HSE06 hybrid DFT run on SrCaTi2O6 (space group P4/mmm), (2,2) superlattice finished: theoretical energy band gap = 3.34 eV
MS1 run on Mg2Y3Zn (space group P-3m1) finished: theoretical energy band gap = 0.00 eV
CAM-B3LYP run on chalcopyrite CdSiP2 finished: theoretical energy band gap = 4.69 eV [lab value: band gap 2.2 eV (chalcopyrite, 298 K)]
MN12-L run on Zr8Co2IrPt (space group P422), (1,1) superlattice finished: theoretical energy band gap = 0.00 eV
M06-SX run on NaSbSe2 (space group R-3m) finished: theoretical energy band gap = 1.43 eV [lab value: NaSbSe2 (Fm-3m): band gap 1.3 eV (298 K, approximate)]
HSE06 hybrid DFT run on TaNbB4 (space group P6/mmm), (2,2) superlattice finished: theoretical energy band gap = 0.00 eV
HSE06 hybrid DFT run on MgCoPtSi2 (space group C2/m), (1,1) superlattice finished: theoretical energy band gap = 0.00 eV
rev-vdW-DF2 run on GaSe, atomically thin sheet, bilayer, parallel stacking, Se over Se finished: theoretical energy band gap = 1.40 eV